DFT results

We ran LAK on r2SCAN geometries on an O atom (bonded to 1 In and 3 Zn; 3.79 Å from the defect) at an O vacancy holding one H (charge +1; as H on metal; the missing O was bonded to 1 In and 3 Zn; nearest metals Zn at 1.8 Å, Zn at 2.0 Å, In at 2.2 Å, Zn at 2.6 Å and Ga at 3.3 Å) in amorphous InGaZnO$_4$ (a-InGaZnO$_4$) (remark: such values missed their lab check; a learned potential made the glass; the sign means little, as η is near 1) and found that its nuclear quadrupole coupling constant C_Q of ¹⁷O is -2.26 MHz.